First-principles data

| Crystal | System | Functional | Remark | Result |
|---|---|---|---|---|
| a-Al₂O₃-coated a-InGa₃Zn₂O₈ | Al atom (bonded to 4 O at 1.81 to 1.93 Å and 1 N at 1.84 Å; bonded to the added N; 3.4 Å into the amorphous Al2O3 from the interface) at an O vacancy with added N (charge 0; spin moment 1 μB; 5.2 Å into the amorphous Al2O3 from the interface) in a stack | PBEsol ΔSCF on HSE06 geometries | atoms' shifts narrowly missed their lab check; one small model of the interface; includes a wider rearrangement of the stack; the frozen core made Al's shifts 12% off in test molecules | initial-state contribution to the Al 2p core-level shift relative to the same atom without the defect -0.72 eV; Al 2p chemical shift due to final-state effects, relative to the same atom in the defect-free system -0.16 eV |
| Al₂O₃ on (001) silicon | Al atom (bonded to 4 O at 1.71 to 1.86 Å; 4.5 Å from the defect's centre; 3.2 Å into the amorphous Al2O3 from the interface) at a Si dangling bond (backed by two Si and one O) (charge 0; spin moment 1 μB; 0.6 Å into the Si from the interface) in a stack | PBEsol ΔSCF on HSE06 geometries | atoms' shifts narrowly missed their lab check; one small model of the interface; the frozen core made Al's shifts 12% off in test molecules | initial-state term of the Al 2p XPS chemical shift, measured from the mean peak position within the amorphous Al₂O₃ layer of the model without the defect -0.62 eV; Al 2p CLS, screening part (ref. mean line inside defect-free a-Al₂O₃) -0.13 eV |
| Al2O3 on Al0.25Ga0.75N(0001) | Al atom (bonded to 4 O at 1.77 to 1.88 Å; 2.0 Å from the defect's centre; 2.8 Å into the amorphous Al2O3 from the interface at the Ga face (0001) of Al0.25Ga0.75N) at an O vacancy (charge +1; spin moment 1 μB; 3.0 Å into the amorphous Al2O3 from the interface at the Ga face (0001) of Al0.25Ga0.75N) in a stack | PBEsol ΔSCF on HSE06 geometries | atoms' shifts narrowly missed their lab check; one small model of the interface; the glass has partly ordered; the frozen core made Al's shifts 12% off in test molecules | initial-state contribution to the Al 2p core-level shift relative to the same atom without the defect 0.52 eV; Al 2p chemical shift due to final-state effects, relative to the same atom in the defect-free system -0.34 eV |